Simulation summary

| formula | case | functional | remark | shortest Ta-Cl bond distance [Å] | length of the longest tantalum–chlorine bond [Å] | minimum Ta–N bond distance to the substrate [Å] | d_max(Ta–N_surf) [Å] | height z (z = 0 at the top heavy atom of the adsorbate-free surface) [Å] |
|---|---|---|---|---|---|---|---|---|
| bare (101̄0) face of AlN | Ta atom (in Cl4Ta; bonded to 4 Cl, and to 2 N of the surface) of reacted TaCl5 (split into Cl4Ta (on Al and N) and Cl (on Al)), coverage = 1.08/nm2 | r2SCAN+rVV10 | other products may be lower | 2.33 | 2.64 | 1.86 | 2.07 | 1.6 |